formula  symmetry  system  theory  remark  result  measured
HfTi2  -  (100) film, about 7 Å thick ({111} on the underlying cubic axes)  DFT (LDA)  -  N(E) within ~0.2 eV of EF 1.754 states/eV per atom  -
MnP-type NiGe  -  (100) face, slab thickness = 5.3 Å  DFT-PBEsol  doubtful: it includes the strain energy of another functional's geometry  specific surface energy 2.0 J/m2  -
InTi2N MAX phase  -  neutral In-on-Ti antisite, vs. pure elements, 32 atoms/cell  DFT-r2SCAN  -  defect formation enthalpy ΔHf 3.9 eV  -
Cs2FI  P4/mbm  -  DFT-PBEsol  -  formation energy from the elements -2.1 eV per atom  -
NiSb2O4  P42/mbc  -  DFT-PBEsol  not the ground state  unit-cell parameter a 8.235 Å; c lattice constant 5.993 Å  a = 8.367, c = 5.922 Å (tetragonal)
Sn2GeSiO8  P2/m  neutral Si-on-Ge antisite, 48-atom cell, from the pure elements  revTPSS  doubtful: it includes the strain energy of another functional's geometry  defect formation enthalpy ΔHf -2.8 eV  -
Si2CGe  P3m1  (11-20) surface, 7.1 Å film  optB86b-vdW  -  calculated smallest valence-to-conduction band gap at the same k-point 0.405 eV  -
AgLi2Ge  Fm-3m  (110) face, slab thickness = 4.4 Å  DFT-r2SCAN  doubtful: it includes the strain energy of another functional's geometry  specific surface energy 0.6 J/m2  -
ordered ZnSe0.5Te0.5  R3m  -  DFT-PBE  -  atomic volume 27 Å3/atom  -
HfO2  P42/nmc  neutral Hf vacancy, under +3% of biaxial strain in the (001) plane, 24-atom cell  HSE06@PBE  -  calculated largest energy gap near the Fermi level 4.112 eV; calculated ε(lowest unoccupied) − ε(highest occupied) 1.443 eV; net spin magnetic moment per cell 4 Bohr magnetons; largest single-site spin moment (m_max) 0.380 Bohr magnetons  undoped HfO2 (phase not stated): band gap = 5.65 eV (indirect)
rock-salt TiC  -  Ta-for-Ti substitution, sublattice concentration 1/16  DFT-PBEsol  -  unit-cell parameter a 4.304 Å; avg. dopant–NN distance (6 neighbors) 2.168 Å; relative variation of the volume per atom 0.721 %  -
W3MoZr2N6  Cm  -  DFT-r2SCAN  -  crystallographic density Dx 11.71 g cm⁻³; mean nearest-neighbor separation 2.186 Å; unit-cell parameter a 15.05 Å; b-axis lattice constant 2.956 Å; c lattice constant 5.829 Å; angle β between the conventional lattice vectors a and c 90.17 deg  -
InSbSe3  C2/m  sheet, 2 layers thick  PBE+D3(BJ)  -  cleavage energy Ecl 0.4 J/m2  -
Ti2ZrN3  P-3m1  (10-10) face, slab thickness = 5.3 Å  DFT-PBEsol  -  N(E) within ~0.2 eV of EF 0.540 states/eV per atom  -
ordered In0.375Ga0.625As  Cm  -  DFT (LDA)  -  atomic volume 24 Å3/atom  -
ordered Ga0.4Al0.6As  Cm  (11-20) face, slab thickness = 4.0 Å  DFT-r2SCAN  -  electron affinity 3.6 eV  -